First-principles data

- LaYPd<sub>4</sub>Ga<sub>2</sub> in Pmc2<sub>1</sub>: DFT-r2SCAN 5d-projected local density of states at the Fermi level per eV per lanthanum atom 0.56, 4f-projected local density of states at the Fermi level per eV per lanthanum atom 0.069, 4d-projected local density of states at the Fermi level per eV per yttrium atom 0.47, 4d-projected local density of states at the Fermi level per eV per palladium atom 0.15, 4s-projected local density of states at the Fermi level per eV per gallium atom 0.046, 4p-projected local density of states at the Fermi level per eV per gallium atom 0.51
- SrPd<sub>2</sub>Al<sub>2</sub> in I4/mmm: DFT-r2SCAN 4d-projected local density of states at the Fermi level per eV per strontium atom 0.43, 4d-projected local density of states at the Fermi level per eV per palladium atom 0.20, 3p-projected local density of states at the Fermi level per eV per aluminum atom 0.48
- Ag<sub>7</sub>Se in Fm-3m: DFT-r2SCAN 4d-projected local density of states at the Fermi level per eV per silver atom 0.033, 4p-projected local density of states at the Fermi level per eV per selenium atom 0.50
- La<sub>2</sub>CuAu<sub>3</sub>Ga<sub>4</sub> in P-4m2: DFT-r2SCAN 5d-projected local density of states at the Fermi level per eV per lanthanum atom 0.97, 4f-projected local density of states at the Fermi level per eV per lanthanum atom 0.11, 3d-projected local density of states at the Fermi level per eV per copper atom 0.16, 5d-projected local density of states at the Fermi level per eV per gold atom 0.12, 4s-projected local density of states at the Fermi level per eV per gallium atom 0.047, 4p-projected local density of states at the Fermi level per eV per gallium atom 0.53
- Ti<sub>2</sub>TaZnC in P4/mmm: DFT-r2SCAN 3d-projected local density of states at the Fermi level per eV per titanium atom 1.13, 5d-projected local density of states at the Fermi level per eV per tantalum atom 0.89, 3d-projected local density of states at the Fermi level per eV per zinc atom 0.020, 2p-projected local density of states at the Fermi level per eV per carbon atom 0.040
- NiIrPt2 in R3m: DFT-r2SCAN 3d-projected local density of states at the Fermi level per eV per nickel atom 0.67, 5d-projected local density of states at the Fermi level per eV per iridium atom 1.29, 5d-projected local density of states at the Fermi level per eV per platinum atom 0.86
- La4In3Ge in Pmm2: DFT-r2SCAN 5d-projected local density of states at the Fermi level per eV per lanthanum atom 0.68, 4f-projected local density of states at the Fermi level per eV per lanthanum atom 0.053, 5s-projected local density of states at the Fermi level per eV per indium atom 0.010, 5p-projected local density of states at the Fermi level per eV per indium atom 0.28, 4s-projected local density of states at the Fermi level per eV per germanium atom 0.006, 4p-projected local density of states at the Fermi level per eV per germanium atom 0.11
- La<sub>3</sub>Ag<sub>5</sub>Zn<sub>6</sub> in Immm: DFT-r2SCAN 5d-projected local density of states at the Fermi level per eV per lanthanum atom 1.06, 4f-projected local density of states at the Fermi level per eV per lanthanum atom 0.12, 4d-projected local density of states at the Fermi level per eV per silver atom 0.040, 3d-projected local density of states at the Fermi level per eV per zinc atom 0.006